trigonal NaGeS (P3̄m1, no. 164) by r²SCAN+rVV10 => formation energy -0.70 eV/atom
monoclinic AgLa₂AuTe₄ (P2₁, no. 4), temperature: 300 by Boltzmann equation in PET-MAD, on a structure that the potential relaxed and DFT didn't => mean lattice thermal conductivity at 300 K by the Boltzmann equation in a learned potential 0.44 W/(m K), lattice thermal conductivity in its best direction at 300 K by the Boltzmann equation in a learned potential 0.54 W/(m K), lattice thermal conductivity in its worst direction at 300 K by the Boltzmann equation in a learned potential 0.37 W/(m K), ratio of the best direction's lattice thermal conductivity to the worst's at 300 K by the Boltzmann equation in a learned potential 1.46, mean lattice thermal conductivity with one isotope of each element at 300 K by the Boltzmann equation in a learned potential 0.44 W/(m K), mean width of the phonons, as a share of their frequency, at 300 K by the Boltzmann equation in a learned potential 6.27 %
(100)-oriented monoclinic Hf₃Ti₇O₂₀ surface (P2/c, no. 13) by r²SCAN => surface energy 1.40 J/m2
tetragonal MgIn (I4₁/a, no. 88) by r²SCAN => shear modulus 14 GPa, Young's modulus 37 GPa
orthorhombic Sr₂Ca₃Si₅ (Cmcm, no. 63) by r²SCAN => volume 25.3 Å³/atom
tetragonal Li₂BaSiS₄ (I4̄2m, no. 121) by PBEsol => shear modulus 23 GPa, Young's modulus 59 GPa
monoclinic Tl₄CdNb₂O₈ (C2, no. 5) by r²SCAN => calculated Kane energy of the transition across the least direct gap 0.20 eV
(0001)-oriented rhombohedral Sb₄Se₅S surface (R3m, no. 160) by r²SCAN+rVV10 => surface energy 0.16 J/m2
cubic Zn₄Be₃Si₃O₁₃ (P4̄3n, no. 218), temperature: 300 by Boltzmann equation in r²SCAN => mean lattice thermal conductivity at 300 K by the Boltzmann equation in r2SCAN 18.93 W/(m K), lattice thermal conductivity in its worst direction at 300 K by the Boltzmann equation in r2SCAN 18.93 W/(m K), ratio of the best direction's lattice thermal conductivity to the worst's at 300 K by the Boltzmann equation in r2SCAN 1.00, mean width of the phonons, as a share of their frequency, at 300 K by the Boltzmann equation in r2SCAN 1.10 %, share of the lattice thermal conductivity that is tunnelling between modes at 300 K by the Boltzmann equation in r2SCAN 3.32 %
Sc2Au3Al5 (Cmc21) by r²SCAN => plasma energy in r2SCAN 3.34 eV, resistivity at 300 K of a square wire 8 nm wide in r2SCAN 21.6 μΩ cm, phonon-limited resistivity at 77 K by Ziman's formula in r2SCAN 3.86 μΩ cm, Drude lifetime of the electrons at 300 K in r2SCAN 16.5 fs, rise of the phonon-limited resistivity with temperature at 300 K in r2SCAN 0.374 % per K, ratio of the highest to the lowest resistivity by direction 8.43
SrLu2O4 (Cmcm) by r²SCAN => shear modulus 74 GPa, Young's modulus 188 GPa
orthorhombic RaZnCl₂F₂ (Cmc2₁, no. 36) by r²SCAN => formation energy -2.69 eV/atom
monoclinic Lu₄HfGe₂O₁₂ (C2/m, no. 12), temperature: 300, mass of: Hf, mass: 91.2 by Boltzmann equation in r²SCAN, with Hf's mass set to 91.2 => mean lattice thermal conductivity at 300 K by the Boltzmann equation in r2SCAN, with one element's mass changed 12.04 W/(m K), lattice thermal conductivity in its best direction at 300 K by the Boltzmann equation in r2SCAN, with one element's mass changed 12.94 W/(m K), lattice thermal conductivity in its worst direction at 300 K by the Boltzmann equation in r2SCAN, with one element's mass changed 11.17 W/(m K), ratio of the best direction's lattice thermal conductivity to the worst's at 300 K by the Boltzmann equation in r2SCAN, with one element's mass changed 1.16, mean lattice thermal conductivity with one isotope of each element at 300 K by the Boltzmann equation in r2SCAN, with one element's mass changed 12.11 W/(m K), mean width of the phonons, as a share of their frequency, at 300 K by the Boltzmann equation in r2SCAN, with one element's mass changed 1.35 %
rhombohedral CsY₄BiTe₄ (R3̄m, no. 166) by r²SCAN => phonon-limited resistivity at 300 K 63.4 μΩ cm
(100)-oriented cubic LiBa₄Ir₃N₆ surface (Im3̄m, no. 229) by r²SCAN => surface energy 0.83 J/m2
rhombohedral FeBe₄B (R3m, no. 160) by LDA (remark: the magnetic order is undecided) => largest atomic moment 0.30 μB, magnetisation 0.10 T, size of the spin polarisation at Fermi level 39 %, lead of parallel spins over the best other order 1 meV per magnetic atom
orthorhombic Cu₂ZnPtO₄ (Cmmm, no. 65), temperature: 300 by HSE06 (remark: without scattering by spins) => lattice thermal conductivity in its best direction at 300 K by the Boltzmann equation in HSE06 22.43 W/(m K), mean lattice thermal conductivity with one isotope of each element at 300 K by the Boltzmann equation in HSE06 17.59 W/(m K), lattice thermal conductivity along a at 300 K by the Boltzmann equation in HSE06 22.43 W/(m K), lattice thermal conductivity along b at 300 K by the Boltzmann equation in HSE06 17.34 W/(m K), lattice thermal conductivity along c at 300 K by the Boltzmann equation in HSE06 11.93 W/(m K)
hexagonal Be₄TeO₇ (P6₃mc, no. 186), temperature: 300 by Boltzmann equation in PET-MAD, on a structure that the potential relaxed and DFT didn't => mean lattice thermal conductivity at 300 K by the Boltzmann equation in a learned potential 56.62 W/(m K), lattice thermal conductivity in its best direction at 300 K by the Boltzmann equation in a learned potential 60.76 W/(m K), lattice thermal conductivity in its worst direction at 300 K by the Boltzmann equation in a learned potential 48.34 W/(m K), ratio of the best direction's lattice thermal conductivity to the worst's at 300 K by the Boltzmann equation in a learned potential 1.26, mean lattice thermal conductivity with one isotope of each element at 300 K by the Boltzmann equation in a learned potential 60.34 W/(m K), mean width of the phonons, as a share of their frequency, at 300 K by the Boltzmann equation in a learned potential 0.33 %
monoclinic Ti₃TaFe₂NiIrAs₄ (P2, no. 3) by Meep, on r²SCAN with the gap of HSE06 => wire-grid extinction ratio at 365 nm 49.4 dB, wire-grid transmittance at 365 nm 59 %
CaY2Au6 (I4/mmm) by r²SCAN => root-mean-square Fermi velocity 6.35 10⁵ m/s, plasma frequency along a 4.37 eV, plasma frequency along b 4.37 eV, plasma frequency along c 3.67 eV
Hf2Ti2N3 (C2/m) by r²SCAN => shear modulus 138 GPa, Young's modulus 346 GPa
MgZnIn2 (P4/mmm) by r²SCAN+rVV10 => density 6.36 g/cm³, energy above competing phases 85 meV/atom, cohesive energy 2.21 eV/atom, states at Fermi level 0.34 per eV per atom
rhombohedral Bi₄CuGeIr₇Te₃Se₈ (R3, no. 146), temperature: 600, bands: hse06, carriers: electrons, doping: 19 by r²SCAN's bands fitted to HSE06's (with spin-orbit coupling) => band gap of the bands used, in HSE06 with spin-orbit coupling 0.94 eV
TiNb3C3 (Pm-3m) by PBEsol => bulk modulus 272 GPa
L12 PdCu₃ (Pm3̄m, no. 221) by PBEsol => formation energy -0.09 eV/atom
cubic TcP (F4̄3m, no. 216) by HSE06+D3 => net magnetic moment 0.00 μB/atom
monoclinic AgScV₂Te₄ (P2₁/m, no. 11) by r²SCAN => formation energy -0.76 eV/atom
tetragonal In₄Se (I4/m, no. 87) by r²SCAN+rVV10 => spin polarisation of the current, negative for the minority spin 0.00 %, root-mean-square Fermi velocity 9.90 10⁵ m/s, lowest plasma frequency of any direction 5.74 eV, resistivity times mean free path 13.4 10⁻¹⁶ Ω m², resistivity times mean free path, along the best axis 10.7 10⁻¹⁶ Ω m², resistivity times mean free path, along the worst axis 15.3 10⁻¹⁶ Ω m²
trigonal V₂Mo₃O₁₄ (P3, no. 143) by r²SCAN+rVV10 => shear modulus 32 GPa, Young's modulus 83 GPa
In7As5S3 (R3m) by G0W0 from r²SCAN (with r²SCAN's spin-orbit coupling added) => calculated least direct gap by G0W0 with spin-orbit coupling 0.90 eV, calculated excess of the least direct gap over the band gap by G0W0 with spin-orbit coupling 0.00 eV
rocksalt lead monotelluride by r²SCAN+rVV10 => formation energy -0.49 eV/atom; vs observed: formation enthalpy = -73.2 kJ/mol, or -0.379 eV/atom (B1, 298 K)
(021̄)-oriented triclinic Te₂Se₄ surface (P1̄, no. 2) by r²SCAN+rVV10 => surface energy 0.23 J/m2